Calculated properties

[DFT-PBEsol] AlY2Sc in P4/mmm: volume = 25.3 Å³/atom
[DFT-PBEsol] Ga2Al2PBi3 in R3m: density of states within about 0.2 eV of the Fermi level = 0.095 states/eV per atom
[DFT-PBEsol] Mg3HgS3Te in Pmm2: formation energy = -1.00 eV/atom
[r2SCAN+D3(BJ)] BiSAt in P2_1/m, no. 11: mean electron effective mass = 0.25 m_e
[DFT-HSE06] ordered Ba2CuAs0.5P0.5 in P2/m, no. 10, with the lattice vectors of Ba4Au2AsP: theoretical band gap = 1.12 eV
[DFT-PBEsol] Zn5SeTe4 in I-4 (remark: without LO-TO splitting): highest zone-center phonon frequency = 205 cm-1
[WC] ordered Mg0.5Hg0.5O in R-3m, no. 166: mean electron effective mass = 0.42 m_e
[HLE17] Rb3PTe4 in I-43m, no. 217: mean electron effective mass = 0.87 m_e
[DFT (LDA)] SiGe in R3: density of states within about 0.2 eV of the Fermi level = 0.163 states/eV per atom
[DFT-r2SCAN] Hf6NiPt in Pm-3, no. 200: density of states within about 0.2 eV of the Fermi level = 1.085 states/eV per atom
[DFT-PBEsol] LiCa2NSe in P4/mmm, no. 123: theoretical band gap = 0.76 eV
[r2SCAN+D3(BJ)] SiH3I in Cmc21, at 4 GPa (remark: without LO-TO splitting): highest zone-center phonon frequency = 2338 cm-1